compound	case	theory	remark	result
low-density a-InGaZnO4 model with ρ = 5.24 g·cm⁻³	O atom (bonded to 1 Ga and 2 Zn at 1.90 to 1.96 Å), non-defective cell, melt-quench realization 6	HSE06 on r2SCAN geometries	such values missed their lab check; a learned potential made the glass	¹⁷O C_Q -2.95 MHz
Si-doped antipolar orthorhombic Pbca ZrO2 with 6.25% of the cation sites occupied by Si	fully relaxed, single Zr30Si2O64 SQS	DFT (PBEsol)	not checked against measurements	relative energy (polar Pca2_1 phase = 0) 21.3 meV per formula unit
gaseous SiF(NCO)	name: fluoro(isocyanato)silicon	ωB97X-D3(BJ)	-	zero-point energy E_ZP 0.442 eV; harmonic frequency of the softest vibrational mode 80 cm⁻¹; highest harmonic vibrational frequency 2355 cm⁻¹
amorphous SiOCN with 11% H (modelled as Si40O40N18C10H14)	reaction Si-O + HF → Si-F + H-O of one molecule with one Si-O bond, at one 1.66 Å bond picked as typical, with the attacked Si bonded to 2 O, 1 N and 1 C, and the leaving O to 2 Si at an angle of 120° to the bond	transition-state theory on r2SCAN+rVV10	not checked against measurements; the glass is a bond-switching model; may be several orders of magnitude too high; the attacked bond doesn't fully break; no tunnelling or back reaction	log10 rate coefficient (s⁻¹, molecule already at the bond, 25 °C) -15.8; log10 of the reaction rate per bond in s⁻¹ at 25 °C, in equilibrium with the gas at 1 bar -15.8